Simulation summary

MoN2Na in P6_3/mmc, No. 194 by GGA-PBE => calculated band gap 0.00 eV
Cl4IK3 in P-3m1, No. 164 by GGA-PBE => volume 36.8 Å³/atom